Computed values

Formula & Symmetry & Method & Remark & Enthalpy of formation [eV per atom] & experiment \\
\hline
Ba$_{3}$LaO$_{4}$ & Pmn2$_{1}$, #31 & HSE06 & doubtful: it includes the strain energy of another functional's geometry & -2.66 & - \\
Ba2HgAsP & Cmc21 & TPSS & doubtful: it includes the strain energy of another functional's geometry & -0.94 & - \\
GaIn$_{2}$P$_{2}$Sb & I$\bar{4}$m2, #119 & PBEsol & - & -0.14 & - \\
ClNaO$_{3}$ & P2$_{1}$3, #198 & r2SCAN & - & -0.74 & formation enthalpy -365.8 kJ/mol, or -0.7583 eV/atom (cubic) \\
MgLaSi2 & I41/amd & MACE-MPA-0 (machine-learned potential) & - & -0.59 & - \\
CoCu$_{5}$Pt$_{3}$ & Fmm2, #42 & MACE-MPA-0 (machine-learned potential) & - & -0.07 & - \\
TaW$_{8}$Zr$_{3}$ & P3m1, #156 & r2SCAN & - & -0.07 & - \\
Ni5Ge & Cmmm & r2SCAN & - & -0.13 & - \\